formula & space group & system & method & remark & result \\
\hline
monoclinic ordered W$_{0.5}$Mo$_{0.5}$Si$_{2}$ & P2 & - & revPBE & doubtful: it includes the strain energy of another functional's geometry & ΔE$_{f}$ -0.3 eV atom⁻¹ \\
hexagonal Au$_{3}$Ni$_{3}$Sn$_{2}$ & P$\bar{6}$m2 & - & MACE-MPA-0 (machine-learned potential) & without LO-TO splitting & highest-frequency Γ mode without LO–TO splitting 178 cm-1 \\
monoclinic Pd$_{3}$Pt$_{2}$RuSi$_{3}$ & Pm & -0.75% uniaxial strain parallel to [100] & revTPSS & - & density of electronic states g(E) within roughly 0.2 eV on either side of the Fermi level 0.406 states/eV per atom \\
orthorhombic ordered TiSi$_{0.5}$Ge$_{0.5}$ & Pmmm & at 10 GPa & GGA-PBE & - & volume per atom 14 Å³/atom \\
orthorhombic NiPdPt$_{2}$ & Pmmm & -2.4% uniaxial strain parallel to [010] & GGA-PBE & - & volume per atom 14 Å³/atom \\
trigonal ordered Ge$_{0.125}$Si$_{0.875}$C & P3m1 & -2.25% uniaxial deformation along [0001], cell otherwise fixed & GGA-PBEsol & - & calculated minimum direct band gap 3.225 eV \\
monoclinic HfO$_{7}$TiY$_{2}$ & Cm & at 5 GPa & r2SCAN0 & - & calculated minimum direct band gap 5.465 eV \\
GeSiO4 & P-421m & +2% biaxial strain in the (001) plane, other dimensions held & HSE06@PBE & - & calculated minimum direct band gap 4.514 eV \\
orthorhombic Ag$_{2}$FTe$_{2}$Y & Cmmm & - & BLYP & - & volume per atom 28 Å³/atom \\
trigonal As$_{2}$B$_{2}$GaP & P3m1 & - & GGA-PBEsol & without LO-TO splitting & highest-frequency Γ mode without LO–TO splitting 662 cm-1 \\
cubic AgLi$_{2}$Sn & F$\bar{4}$3m & - & PET-MAD-S 1.6 (machine-learned potential) & - & ΔE$_{f}$ -0.4 eV atom⁻¹ \\
SnSi4C5 & R3m & at 9 GPa & GFN1-xTB (tight binding) & - & volume per atom 11 Å³/atom \\